Formula; System; Functional; Remark; Thermodynamically stable charge state for all Fermi levels in the In0.5Ga0.5As gap [e]
an O vacancy near the interface of Al2O3 on As-terminated In0.5Ga0.5As(001); 3.6 Å into the amorphous Al2O3 from interface 2, the lower As-terminated (001) face of In0.5Ga0.5As against Al2O3, at a site bonded to 3 Al; HISS; "one site in one model; shallow levels aren't counted; includes a wider rearrangement of the stack; a lower structure may be missing"; 2